Simulation summary

Q: What does r2SCAN+rVV10 give for K incorporated on the Li sublattice (K_Li) in a sheet of Li2PdI6 (site fraction 1/8)?
A: The valence band maximum below the vacuum level is 6.5 eV.

Task: estimate the hybrid DFT (HSE06) result for tetragonal AgCdHgAlTe4 (I-4).
Answer: mass density 6.023 g cm⁻³, ⟨d_NN⟩ 2.707 Å, cell parameter a 6.471 Å, c 12.62 Å, mean separation ⟨d⟩ between mercury and its 4 closest neighbors 2.839 Å and mean separation ⟨d⟩ between cadmium and its 4 closest neighbors 2.837 Å

Q: What does DFT-PBEsol give for Nb substituting for Mo in TiMoNi2Al4 (Pmm2) (1 in 4)?
A: The N(E) within ~0.4 eV of E_F is 0.689 states/eV per atom.

Q: What does HSEsol give for a rhombohedral V4Cr(10-11) slab (R-3m) (t_film = 6.9 Å) (remark: doubtful: it includes the strain energy of another functional's geometry)?
A: The specific surface energy is 3.2 J m⁻².

Q: What does hybrid DFT (HSE06) give for tetragonal Ba3PbCu4Te8 (I4mm) (remark: doubtful: it includes the strain energy of another functional's geometry)?
A: The E_mix (ref. BaCuTe2 and PbCuTe2, both P4/nmm) is -5.698 meV/atom.

Task: estimate the HSEsol result for hexagonal Ta4Cu3 (P6/mmm).
Answer: calculated bandgap energy 0.0 eV

Task: estimate the GAM result for a nanosheet of Ge6SnSe8.
Answer: valence band maximum below the vacuum level 5.2 eV

Q: What does evGW0@r2SCAN give for orthorhombic SiAs2?
A: The calculated smallest valence-to-conduction band gap at the same k-point is 1.854 eV.

Task: estimate the r2SCAN+D3(BJ) result for the neutral Se vacancy (V_Se) (site 6 of 8) in trigonal Ta2Sn3S2Se8 (P3m1) (supercell of 45 atoms).
Answer: mean outward NN displacement Δr around the defect 0.006 Å and largest displacement of a host atom 0.640 Å

Q: What does DFT (LDA) give for the neutral Bi vacancy (V_Bi) in orthorhombic SrBiAs (Cmcm) (30-atom cell, chemical potentials of the pure elements) (remark: doubtful: it includes the strain energy of another functional's geometry)?
A: The defect formation energy is 1.0 eV.

Q: What does evGW0@r2SCAN give for rhombohedral Na2CaMgBr6 (R3)?
A: The calculated bandgap energy is 7.1 eV.

Q: What does TM give for the neutral Sb vacancy (V_Sb) (site 2 of 3) in rhombohedral ordered InP0.25Sb0.75 (R3m) (supercell of 32 atoms)?
A: The N(E) within ~0.4 eV of E_F is 0.152 states/eV per atom.

Task: estimate the HISS result for the (100) surface of HfFeNiSi2 (I-4m2) (7.4 Å film).
Answer: N(E) within ~0.2 eV of E_F 0.289 states/eV per atom, spin polarization near E_F 29.26 % and highest spin magnetic moment among all atomic sites 2.605 Bohr magnetons

Q: What does DFT (LDA) give for Ti substituting for Cu in CuBS2 (I-42d) (10% Ti)?
A: The net magnetic moment of the simulation cell (spin only) is 2.926 Bohr magnetons and the highest spin magnetic moment among all atomic sites is 1.730 Bohr magnetons.

Q: What does hybrid DFT (HSE06) give for C substituting for B in BaSrPt8B2 (P6/mmm) (1 in 6)?
A: The substitutional energy is 2.5 eV.

Q: What does PET-OMat-S (machine-learned potential) give for Bi substituting for Sn in chalcopyrite CdSnAs2 (I-42d) (1 in 8)?
A: The substitutional energy is 1.0 eV.